crystal; system; theory; d_TS(Ni-Cl), breaking bond [Å]; Cl-Al bond length in the transition state (forming bond) [Å]; magnitude of the TS imaginary frequency with the slab atoms held fixed [1/cm]; net adsorbate charge at the transition state from Bader analysis [e]; ΔZPE‡ (forward) [eV]
reaction Ni(tmeda)Cl2* + AlCl3* → Ni(tmeda)Cl* + AlCl4* on Al-terminated NiAl(100); tmeda: tetramethylethylenediamine; rev-vdW-DF2; 3.27; 3.71; 48; -3.90; -0.01